r²SCAN gives a neutral strontium vacancy in SrGa$_2$S$_4$ (Cccm) (Sr-rich growth conditions) a formation energy of 8.18 eV.

r²SCAN predicts that a neutral Ge vacancy in YFe2Ge2 (I4/mmm) (Ge-rich) has a formation energy of 2.55 eV.

r²SCAN predicts that a neutral tantalum vacancy in wolframite-type ScTaO$_4$ (P2/c) (Ta-rich growth conditions) has a formation energy of 15.95 eV.

r²SCAN gives a neutral iron vacancy in BaFe$_2$P$_2$ (I4/mmm) (Fe-rich growth conditions) a formation energy of 1.28 eV.

r²SCAN predicts that a neutral silver vacancy in CaPd$_2$Ag$_{10}$ (Fmmm) (8d site (0.25, 0, 0.25), Ag-rich conditions) has a formation energy of 0.77 eV.

r²SCAN predicts that a neutral nitrogen vacancy in Mg$_3$MoN$_4$ (Pmn2$_1$) (2a position, fractional coordinates 0, 0.83, 0.14, nitrogen-rich environment) has a formation energy of 3.70 eV.

r²SCAN gives a neutral La vacancy in La2RuAgN (P4/mmm) (La-rich) a formation energy of 2.96 eV.